Calculations on a nanosheet of Mo$_3$Se$_5$S (+0.75% in-plane biaxial strain) with PW91 (remark: doubtful) yield an electron affinity of 4.20 eV.
Calculations on MgZnSSe in P3m1, No. 156 with DFT-PBE (remark: without LO-TO splitting) yield a highest zone-center phonon frequency of 334 cm-1.
With DFT-PBEsol, we obtain for ZrGe$_2$SiO$_8$ in P3m1, No. 156 a mean electron effective mass of 0.52 m_e.
With DFT-PBEsol, we obtain for Au6CdZrSe6 in R3 (at 4 GPa) (remark: doubtful) a lattice constant c of 19.50 Å.
Calculations on 8H-SiC in P63mc (-0.5% uniaxial strain along [1-100]) with DFT-PBE yield a mean transverse strain of 0.072 %.
With DFT (LDA), we obtain for SnGeF$_8$ in C2/m, No. 12 a calculated band gap of 3.28 eV.
Calculations on HfNbSiGe in Pmm2, No. 25 with PET-OMAD-S (machine-learned potential) yield a formation energy of -0.46 eV/atom.
With r2SCAN+rVV10, we obtain for LaScY$_2$O$_6$ in R3, No. 146 a hole mass (harmonic mean over directions) of 1.673 m_e.
Calculations on Li5SbO in F-43m with DFT-PBE yield a hole mass (harmonic mean over directions) of 0.247 m_e.
Calculations on Ge$_3$TiO$_8$ in Immm, No. 71 (lattice parameters set to Ge$_3$SiO$_8$ values) with DFT-PBE yield a calculated band gap of 1.97 eV.
Calculations on BaCaF$_2$Cl$_2$ in R3m, No. 160 with PBE+D3 yield a volume of 23.5 Å³/atom.
With DFT-r2SCAN, we obtain for fluorite-type PtAl$_2$ a lowest optical phonon at the zone centre (negative if imaginary) of 236.3 cm⁻¹.
Calculations on ZrTiCo2Bi2 in P-4m2 with PET-OMat-S+D3(BJ) (machine-learned potential) yield a formation energy of -0.38 eV/atom.
With PBE+D3(BJ), we obtain for Au2In3Sb in R3m a density of states within about 0.2 eV of the Fermi level of 0.373 states/eV per atom.
Calculations on Pb$_2$ZrTiO$_6$ in P4mm, No. 99 ((001) in-plane biaxial strain of +1.2%) with DFT (LDA) yield a hole mass (harmonic mean over directions) of 0.550 m_e.
In experiments on TiO2 (anatase, I41/amd) at ambient pressure, the smallest direct gap is 3.5 eV. With DFT-r2SCAN, we obtain for TiO2 in P42/nmc (at 8 GPa) a calculated smallest direct gap of 2.921 eV.